Calculated properties

[HSE06 on r²SCAN geometries] am-InGaZnO₄, O atom (bonded to 2 In, 1 Ga and 1 Zn; 3.02 Å from the defect) at an O vacancy (charge 0; the missing O was bonded to 1 In, 1 Ga and 1 Zn; nearest metals Zn at 1.6 Å, Ga at 1.9 Å, In at 1.9 Å, Ga at 2.6 Å and Ga at 3.0 Å) (remark: such values missed their lab check; a learned potential made the glass): oxygen-17 quadrupolar coupling C_Q = -2.23 MHz